{"compound": "manganese monogermanide", "space_group": "P6/mmm, hexagonal", "system": "(10-10) slab, 15.9 Å thick film", "method": "DFT-LDA", "mean density of states in a window of roughly ±0.2 eV centred on E_F [states/eV per atom]": 0.629, "spin polarization ratio near the Fermi energy [%]": -4.89, "maximum local spin moment [μB]": 2.827}